hybrid DFT (HSE06) gives monoclinic RhSbO4(010) (P2_1/c, No. 14) (film thickness 9.2 Å) a γ_surf of 1.49 J/m2.
MACE-MPA-0+D3(BJ) (machine-learned potential) gives MgHfN2 (R-3m) a ΔEf of -1.66 eV per atom.
DFT (r2SCAN) predicts that the (101) surface of Ti2TaCo3 (P4/mmm) (11.0 Å film) has a near-Fermi-level density of states (DOS, window half-width ≈ 0.2 eV) of 0.691 states/eV per atom, a spin polarisation of the electronic states near the Fermi level of 39.30 % and a highest spin moment of any atom of 1.524 μB.
hybrid DFT (HSE06) predicts that a neutral In interstitial (In_i) in orthorhombic RhIn2S4 (Imma, No. 74) (28-atom supercell, elemental reference states) (remark: doubtful: it includes the strain energy of another functional's geometry) has an E_form of 0.69 eV.
DFT-PBEsol predicts that a neutral Hg vacancy defect (VHg) in tetragonal Cu2HgO4 (I4_1/amd, No. 141) (28-atom supercell, elemental reference states) has an E_form of 2.92 eV.
r2SCAN+SOC predicts that Zr substituting for Ta (site 1 of 2) in TaRh (Pmma) (1 in 12) (remark: doubtful: it includes the strain energy of another functional's geometry) has an energy of substitution of -0.23 eV.
DFT-PBEsol predicts that GeC2N4 (Pn-3m) has a volume per atom of 23.2 Å3/atom.
DFT (LDA) predicts that orthorhombic Ti2N2O(010) (Cmc2_1, No. 36) (film thickness 6.0 Å) has an EA of 3.07 eV.
PET-OMAD-S (machine-learned potential) predicts that tetragonal MgSc2Zn(110) (P4mm, No. 99) (film thickness 6.6 Å) has a γ_surf of 1.07 J/m2.
HISS predicts that Sc5Bi4Se (I4/mmm) has a near-Fermi-level density of states (DOS, window half-width ≈ 0.2 eV) of 0.213 states/eV per atom.
DFT-PBEsol predicts that Bi replacing In (BiIn) in corundum-type In2S3 (1-in-16 replacement) has an energy of substitution of 0.81 eV.
DFT (r2SCAN) gives monoclinic Ti4CO5(100) (C2/m, No. 12) (film thickness 12.2 Å) a γ_surf of 0.81 J/m2.
WC predicts that the (110) surface of Cs2SrZn2Se4 (C2/m) (12.2 Å film) has a computed electronic band gap of 2.09 eV.
DFT (r2SCAN) gives monoclinic SiC (C2, No. 5) a near-Fermi-level density of states (DOS, window half-width ≈ 0.4 eV) of 0.194 states/eV per atom.
DFT (r2SCAN) predicts that Si replacing Al (SiAl) (4-fold site) in monoclinic MgInAlO4 (Cm, No. 8) (1-in-4 replacement) (remark: doubtful) has a total spin moment ms of the cell of 0.125 μB and a highest spin moment of any atom of 0.015 μB.
DFT-PBEsol gives cubic Mn4CuS8 (F-43m, No. 216) (remark: not the ground state; without LO-TO splitting) a top zone-centre optical mode of 427 cm⁻¹.
r2SCAN+rVV10 gives an ultrathin sheet of beta-InSe (1 monolayer) a cleavage energy Ecl of 0.24 J/m2.
DFT (r2SCAN) gives rhombohedral Ti2GaC(11-20) (R-3m, No. 166) (film thickness 9.1 Å) a near-Fermi-level density of states (DOS, window half-width ≈ 0.2 eV) of 0.650 states/eV per atom.
DFT (r2SCAN) gives Ru replacing Mn (RuMn) in cubic MnCo2Ge (Fm-3m, No. 225) (1-in-8 replacement) a near-Fermi-level density of states (DOS, window half-width ≈ 0.4 eV) of 0.333 states/eV per atom, a spin polarisation of the electronic states near the Fermi level of 61.91 %, a total spin moment ms of the cell of 41.02 μB and a highest spin moment of any atom of 3.321 μB.
BEEF-vdW gives the (010) surface of PbCdOCl2 (P21/c) (18.1 Å film) an ionisation energy of 7.34 eV.
SevenNet-0 (machine-learned potential) gives MgCr5TeSe7 (R3m) a volume per atom of 22.6 Å3/atom.
DFT (r2SCAN) predicts that orthorhombic TiNbTa4Ni2Al16 (Fmm2, No. 42) has a volume per atom of 15.3 Å3/atom.
MS1 gives a neutral Te-on-Sc antisite (TeSc) (9-fold site) in orthorhombic Sc5Si2Te (Fmmm, No. 69) (32-atom supercell, elemental reference states) (remark: doubtful: it includes the strain energy of another functional's geometry) an E_form of 0.53 eV.
MACE-MPA-0 (machine-learned potential) predicts that cubic Mn4Ru8Sb3As (Pm-3m, No. 221) has a Hill shear modulus of 77.43 GPa, a polycrystalline Young's modulus (Hill) of 207.7 GPa, a frequency of the highest optical mode at Γ in the computed cell of 230.3 cm⁻¹, a ΔH_mix relative to MnRu2Sb (Fm-3m) and MnRu2As (Fm-3m) of 3.159 meV per atom, a polycrystalline Poisson's ratio ν (Hill average) of 0.341 and a longitudinal sound speed in the polycrystalline material of 5.583 km/s.
DFT (r2SCAN) predicts that a neutral Rh-on-Mg antisite (RhMg) (site 2 of 2) in rhombohedral SrMg2Rh (R3m, No. 160) (supercell of 32 atoms) has a mean radial displacement of the defect's first coordination shell (positive outward) of -0.145 Å and a max. displacement of host atoms of 0.280 Å.
r2SCAN+rVV10 gives trigonal BaGeOsO6 (P312, No. 149) (remark: doubtful: it includes the strain energy of another functional's geometry) a ΔEf of -1.89 eV per atom.
DFT (r2SCAN) predicts that orthorhombic Hf4Zr2GaSb2 (Amm2, No. 38) has a near-Fermi-level density of states (DOS, window half-width ≈ 0.4 eV) of 0.365 states/eV per atom, a Hill shear modulus of 66.86 GPa, a polycrystalline Young's modulus (Hill) of 170.2 GPa, a ΔH_mix relative to Hf6GaSb2 (P-62m) and Zr6GaSb2 (P-62m) of -29.94 meV per atom, a polycrystalline Poisson's ratio ν (Hill average) of 0.273 and a longitudinal sound speed in the polycrystalline material of 4.527 km/s.
r2SCAN+SOC gives orthorhombic SrAuAg(110) (Pnma, No. 62) (film thickness 7.9 Å) (remark: doubtful: it includes the strain energy of another functional's geometry) a γ_surf of 0.86 J/m2.
DFT-PBEsol predicts that vanadium replacing Ti (site 3 of 3) in orthorhombic Ti3Ta2NbRu6 (Fmm2, No. 42) (1-in-6 replacement) has an energy of substitution of 1.23 eV.
HISS predicts that a sheet of CaO4Cl2 has a computed widest gap in the density of states around EF of 5.668 eV and a computed electronic gap between occupied and empty levels of 5.668 eV.
DFT-PBEsol gives a thin (010)-oriented layer of Sr2CuGe2 (slab thickness of about 9 Å, indexed in the ordered cell, Sr atoms nearest the surface replaced with Na) a near-Fermi-level density of states (DOS, window half-width ≈ 0.2 eV) of 0.429 states/eV per atom.
DFT (r2SCAN) predicts that Zn substituting for Ge (4-fold site) in Ge3N4 (I41/amd) (1 in 12) has a lattice constant a of 5.832 Å, a cell parameter along the c axis of 8.287 Å, an average nearest-neighbor distance at the 4-coordinate dopant site of 1.981 Å and a change in cell volume per atom of 1.359 %.